First-principles data

DFT (PBEsol) run on Mn substituting for Si at the (110) twin boundary in MnP-type NiSi, 1.47 solute atoms per nm² (remark: not checked against measurements) finished: segregation energy from the same sort of site in bulk NiSi (negative if bound) at the most stable site = -0.81 eV